Simulation summary

crystal; system; theory; remark; electronic energy change of the reaction, ΔE [eV]; reaction free energy at 200 °C with each gas at 1 bar [eV]; reaction free energy at 300 °C with each gas at 1 bar [eV]; reaction free energy at 400 °C with each gas at 1 bar [eV]
reaction RuH2(PF3)4(g) + 1/4 (CH3)3CNH2(g) → Ru(s) + 4 PF3(g) + CH4(g) + 1/4 NH3(g); -; rev-vdW-DF2; this method missed its lab check, putting depositions too far uphill; 1.48; -1.65; -2.26; -2.86
reaction MoO2Cl2(g) + 3 SiH4(g) → Mo(s) + SiCl2(g) + 2 SiO(g) + 6 H2(g); -; RPBE//rev-vdW-DF2; this method missed its lab check, putting depositions too far uphill; 3.37; 0.11; -0.51; -1.14
the reaction RhCp(CO)2(g) + 1/2 chd(g) → Rh(s) + 1/2 C6H6(g) + CpH(g) + 2 CO(g); chd: 1,3-cyclohexadiene; RPBE//rev-vdW-DF2; this method missed its lab check, putting depositions too far uphill; 1.22; -0.25; -0.52; -0.79
the reaction MoI4(g) + 3 SiH4(g) → MoSi2(s) + SiI4(g) + 6 H2(g); -; RPBE//rev-vdW-DF2; this method missed its lab check, putting depositions too far uphill; -2.59; -3.95; -4.20; -4.47
reaction Ir(C2H4)2(acac)(g) + 3/2 N2H4(g) → Ir(s) + 2 C2H4(g) + 3 HCN(g) + 2 CO(g) + 5 H2(g); acac: acetylacetonate; r2SCAN+rVV10//rev-vdW-DF2; this method missed its lab check, putting depositions too far uphill; 7.43; -0.61; -1.96; -3.33